DFT results

At the PET-MAD-S 1.6+D3(BJ) (machine-learned potential) level, Al6As4SbP (C222) shows a shear modulus (VRH average) of 39.03 GPa, an E_VRH of 98.18 GPa, a highest Gamma-point phonon wavenumber of the calculated cell of 416.4 cm^-1, a ΔE_mix vs. I-4m2 Al3As2Sb and I-4m2 Al3As2P of 7.895 meV atom⁻¹, a Poisson's ratio from the Hill-averaged bulk and shear moduli of 0.258 and an empirically estimated Vickers hardness of 5.893 GPa.